DFT results

CuAu$_2$SbSe$_4$ [I-42m], at 1 gigapascals | DFT-HSE06 | calculated bandgap energy 0.00 eV
AgRh$_2$MgB [P4/mmm] | DFT-HSE06 | cell volume per atom 14.1 Å^3/atom